DFT results

Ag2BaGeSe2S2 (C2) by r2SCAN+rVV10 and r2SCAN (remark: signs depend on the cell's orientation) -> d14 coefficient -1.3 pC/N, d16 coefficient 14.1 pC/N, d21 coefficient 2.9 pC/N, d22 coefficient 1.0 pC/N, d23 coefficient 0.2 pC/N, d25 coefficient 2.4 pC/N
Bi6TiO16P2 (C2) by r2SCAN (remark: signs depend on the cell's orientation) -> d34 coefficient -30.5 pC/N, d36 coefficient -19.9 pC/N
SrGa4O7 (Pmn21) by r2SCAN (remark: signs depend on the cell's orientation) -> d15 coefficient 9.1 pC/N, d24 coefficient 16.9 pC/N, d31 coefficient -2.9 pC/N, d32 coefficient -3.2 pC/N, d33 coefficient 30.8 pC/N
Al3AsTe3 (Cm) by r2SCAN+rVV10 and r2SCAN (remark: signs depend on the cell's orientation) -> d11 coefficient 1.9 pC/N, d12 coefficient 0.6 pC/N, d13 coefficient -0.5 pC/N, d15 coefficient 3.9 pC/N, d24 coefficient 0.8 pC/N, d26 coefficient 1.7 pC/N
Si (I-43m) by r2SCAN (remark: signs depend on the cell's orientation) -> d14 coefficient 0.0 pC/N
Mg2ZnTeO6 (R3) by r2SCAN (remark: signs depend on the cell's orientation) -> d11 coefficient -2.9 pC/N, d14 coefficient 4.2 pC/N, d15 coefficient 12.7 pC/N, d22 coefficient 3.4 pC/N, d31 coefficient 0.7 pC/N, d33 coefficient 3.9 pC/N
Cu2BaF8 (C2) by r2SCAN (remark: signs depend on the cell's orientation) -> d34 coefficient 0.7 pC/N, d36 coefficient -13.1 pC/N
InScSr2S5 (Cmc2_1) by r2SCAN (remark: signs depend on the cell's orientation) -> d15 coefficient 8.0 pC/N, d24 coefficient 7.6 pC/N, d31 coefficient -0.8 pC/N, d32 coefficient 1.4 pC/N, d33 coefficient 9.6 pC/N
Cu3Ag3P2S8 (P1) by r2SCAN (remark: signs depend on the cell's orientation) -> d31 coefficient -0.1 pC/N, d32 coefficient 0.5 pC/N, d33 coefficient -0.2 pC/N, d34 coefficient -1.6 pC/N, d35 coefficient -7.1 pC/N, d36 coefficient 0.5 pC/N
CuGe2P3 (Cc) by r2SCAN (remark: signs depend on the cell's orientation) -> d31 coefficient 0.5 pC/N, d32 coefficient 0.8 pC/N, d33 coefficient -2.0 pC/N, d35 coefficient 0.8 pC/N
Mg4TeSe2S (P-4m2) by r2SCAN+rVV10 and r2SCAN (remark: signs depend on the cell's orientation) -> d15 coefficient 9.9 pC/N, d31 coefficient 5.6 pC/N
MgAg2GeTe4 (I-42m) by r2SCAN+rVV10 and r2SCAN (remark: signs depend on the cell's orientation) -> d14 coefficient -3.7 pC/N, d36 coefficient -4.3 pC/N
CdZnSe2 (Cm) by r2SCAN+rVV10 and r2SCAN (remark: signs depend on the cell's orientation) -> d11 coefficient 3.1 pC/N, d12 coefficient -0.9 pC/N, d13 coefficient -2.0 pC/N, d15 coefficient 1.9 pC/N, d24 coefficient -5.7 pC/N, d26 coefficient -1.7 pC/N
Sr2ScGaO5 (Ima2) by r2SCAN (remark: signs depend on the cell's orientation) -> d15 coefficient -8.4 pC/N, d24 coefficient -1.7 pC/N, d31 coefficient -5.5 pC/N, d32 coefficient -1.1 pC/N, d33 coefficient 3.4 pC/N
SrPbSiO4 (P212121) by r2SCAN (remark: signs depend on the cell's orientation) -> d14 coefficient 4.8 pC/N, d25 coefficient 0.6 pC/N, d36 coefficient 7.9 pC/N
Ag2Y2SeS3 (Cm) by r2SCAN (remark: signs depend on the cell's orientation) -> d31 coefficient 3.6 pC/N, d32 coefficient -3.3 pC/N, d33 coefficient 0.2 pC/N, d35 coefficient -0.2 pC/N
InK6Te4Cl (P6_3mc) by r2SCAN+rVV10 and r2SCAN (remark: signs depend on the cell's orientation) -> d15 coefficient -6.5 pC/N, d31 coefficient 6.6 pC/N, d33 coefficient -27.7 pC/N
RbBi(SCN)4 (P21212) by r2SCAN (remark: signs depend on the cell's orientation) -> d14 coefficient -15.4 pC/N, d25 coefficient -13.1 pC/N, d36 coefficient -3.4 pC/N
BaZnF4 (Cmc21) by r2SCAN (remark: signs depend on the cell's orientation) -> d15 coefficient 1.4 pC/N, d24 coefficient 23.7 pC/N, d31 coefficient 6.6 pC/N, d32 coefficient -1.6 pC/N, d33 coefficient -12.5 pC/N
MoLaO4Br (Pc) by r2SCAN (remark: signs depend on the cell's orientation) -> d11 coefficient 0.0 pC/N, d12 coefficient -0.2 pC/N, d13 coefficient 0.1 pC/N, d15 coefficient -2.0 pC/N, d24 coefficient -0.4 pC/N, d26 coefficient -0.5 pC/N
La3Y13O24 (C2) by r2SCAN (remark: signs depend on the cell's orientation) -> d14 coefficient -0.1 pC/N, d16 coefficient -1.8 pC/N, d21 coefficient -0.5 pC/N, d22 coefficient -0.4 pC/N, d23 coefficient 0.5 pC/N, d25 coefficient 0.2 pC/N
AgCd2GaS4 (Pmn21) by r2SCAN (remark: signs depend on the cell's orientation) -> d15 coefficient 11.9 pC/N, d24 coefficient 12.1 pC/N, d31 coefficient 3.8 pC/N, d32 coefficient 4.6 pC/N, d33 coefficient -7.4 pC/N
FeCu2SiS4 (Pmn2_1) by r2SCAN and HSE06 (remark: signs depend on the cell's orientation) -> d15 coefficient 0.3 pC/N, d24 coefficient -2.2 pC/N, d31 coefficient -1.6 pC/N, d32 coefficient -1.0 pC/N, d33 coefficient 2.2 pC/N
GaNiTa (F-43m) by r2SCAN (remark: signs depend on the cell's orientation) -> d14 coefficient 2.1 pC/N